First-principles data

Formula  Space group  Theory  Remark  ΔE_f [eV/atom]
Fe3CoPtNi  P4mm, No. 99  rMS-RPBEl  doubtful: it includes the strain energy of another functional's geometry  -0.09
FePt3Ni8  P2/m, No. 10  r2SCAN-L  doubtful: it includes the strain energy of another functional's geometry  -0.09
MgCd2Sn2Se5  R-3m, No. 166  DFT-HSE06  -  -0.66
ordered In0.5Ga0.5Sb0.5As0.5  Cm, No. 8  DFT-PBEsol  -  -0.13
InGaNSb  P3m1  WC  doubtful: it includes the strain energy of another functional's geometry  -0.03
In5BAs4Sb2  P3m1, No. 156  PET-OMAD-S (machine-learned potential)  -  0.10
oxammite (C2H10N2O5)  -  LAK  doubtful: it includes the strain energy of another functional's geometry  -0.89
Zn5Sc3  Cmmm, No. 65  DFT-r2SCAN  -  -0.34
Ir8Si  I4/mmm, No. 139  DFT-PBEsol  -  -0.01
Sr2Au3ZnGa4  P-4m2, No. 115  DFT-r2SCAN  -  -0.59
FrRb2SbTe4  I-42m, No. 121  PET-MAD-S 1.6 (machine-learned potential)  -  -0.81
Ag2ZnSi2  C2/m  DFT-PBEsol  -  0.21
TiRhCoGa  F-43m  RPA@PBEsol  not the ground state; doubtful: it includes the strain energy of another functional's geometry  -0.67
Sr2Pb2Mg2P2BiSb  Cm, No. 8  DFT-HSE06  doubtful: it includes the strain energy of another functional's geometry  -0.62
Mo4Mn5CrCo2  C2/m, No. 12  DFT-PBEsol  -  -0.09
MnFe2Ni5  Cmmm, No. 65  SCAN  doubtful: it includes the strain energy of another functional's geometry  -0.12